DFT results

formula, symmetry, case, theory, mean outward relaxation of the nearest neighbours around the defect [Å], maximum host-atom displacement [Å]
Mg₂SSe, R3m, "neutral vacancy on the magnesium sublattice (next to 1 S and 3 Se), 32-atom cell", r2SCAN, 0.168, 0.268
Si₅C₃, P1, "neutral carbon-on-silicon antisite (next to 3 C), 32-atom cell", r2SCAN, -0.243, 0.261
W₄SSe₇, P3m1, "neutral sulfur-on-tungsten antisite (site 2 of 4), 36-atom cell", PBE+D3(BJ), 0.067, 0.145
PbCaB₄C₄, I422, "neutral calcium-on-lead antisite, 40-atom cell", PBE, -0.075, 0.117
ZnMg₂O₃, P3̄m1, "neutral vacancy on the zinc sublattice, 24-atom cell", PBE, 0.088, 0.094
GeSiO₄, P2₁, "neutral vacancy on the oxygen sublattice (site 1 of 4), 24-atom cell", PBEsol, -0.277, 0.383
La₂GeSi, Amm2, "neutral vacancy on the lanthanum sublattice (7-fold site), 32-atom cell", PBE, 0.042, 0.142
Cu₂ZrHfSi₄, P4mm, "neutral silicon-on-copper antisite, 32-atom cell", PBE, 0.026, 0.131
Mg₄H₂O₅, P3̄m1, "neutral vacancy on the oxygen sublattice (site 2 of 3), 44-atom cell", PBE+D3(BJ), -0.951, 0.951
GaAlIn₂O₆, R3, "neutral gallium-on-indium antisite (site 1 of 2), 40-atom cell", PBE, -0.114, 0.183
ZnCoO₃, R3̄, "neutral vacancy on the cobalt sublattice, 40-atom cell", PBE, 0.214, 0.354
ZnCdMgO₃, P3m1, "neutral vacancy on the cadmium sublattice, 24-atom cell", PBEsol, 0.093, 0.105
Cu₂MgO₄, C2/c, "neutral copper-on-magnesium antisite, 28-atom cell", PBE, -0.016, 0.130
VHfH₄, R3̄m, "neutral vacancy on the hydrogen sublattice (10-fold site), 24-atom cell", PBE, -0.022, 0.057
AlGa₃O₆, Cm, "neutral aluminum-on-gallium antisite (site 1 of 3), 30-atom cell", PBE, -0.063, 0.083
Zn4SSeTe2, Amm2, "neutral Se vacancy, 32-atom cell", PBE, -0.017, 0.821
Zn₅SSe₃Te, Imm2, "neutral vacancy on the selenium sublattice (site 2 of 3), 30-atom cell", r2SCAN, -0.139, 0.757
hexagonal La2O3, P-3m1, "neutral O vacancy (4-fold site), 30-atom cell", PBEsol, 0.070, 0.117
Li8CeO6, R-3, "neutral O vacancy, 30-atom cell", PBEsol, 0.157, 0.355
Ga2AlP3, P3m1, "neutral Ga vacancy (site 2 of 2), 24-atom cell", PBE, -0.048, 0.052
Nb2WCN2, P3m1, "neutral C vacancy, 24-atom cell", r2SCAN, 0.009, 0.022
zeta′-SnAu₅, -, "neutral tin-on-gold antisite (next to 9 Au and 3 Sn), 24-atom cell", PBE, 0.041, 0.171
Bi₂Pt₃S₂, I2₁3, "neutral vacancy on the sulfur sublattice, 28-atom cell", PBE, -0.122, 0.348
Al₄P₃As, Cm, "neutral arsenic-on-aluminum antisite (site 1 of 4), 48-atom cell", r2SCAN, 0.139, 0.176
3R-InAgO₂, -, "neutral vacancy on the indium sublattice, 28-atom cell", PBE, 0.274, 0.275
TaTiN₂, P3̄m1, "neutral titanium-on-tantalum antisite, 36-atom cell", PBE, -0.026, 0.061
Ge₃Si₂C, Imm2, "neutral vacancy on the carbon sublattice, 30-atom cell", PBEsol, -0.031, 0.352
GaInSb₂, P4̄m2, "neutral vacancy on the antimony sublattice (next to 2 Ga and 2 In), 24-atom cell", PBE, -0.026, 1.007
GaIn₃N₃As, P3m1, "neutral vacancy on the gallium sublattice, 32-atom cell", r2SCAN, 0.292, 0.626
half-Heusler SnAuSc, F4̄3m, "neutral vacancy on the scandium sublattice, 24-atom cell", PBEsol, 0.012, 0.056
TaNb6P7, P-6m2, "neutral P vacancy (site 4 of 4), 42-atom cell", PBE, -0.006, 0.045
RbCsGeF₆, F4̄3m, "neutral vacancy on the cesium sublattice, 36-atom cell", PBE, 0.060, 0.062